Simulation summary

[DFT (PBEsol)] AcRuCoO6 in P312, biaxially strained by -2% in the (10-10) plane: density of states within about 0.2 eV of the Fermi energy = 0.509 states/eV per atom, spin polarization ratio near the Fermi energy = 52.54 %, largest local spin magnetic moment μ_spin = 1.200 μB, strain energy = 6.452 meV/atom, mean biaxial stress (tension positive) = -3.748 GPa
[DFT (PBEsol)] WIr4 in I4/m, on the lattice of WPt4: density of states within about 0.2 eV of the Fermi energy = 0.872 states/eV per atom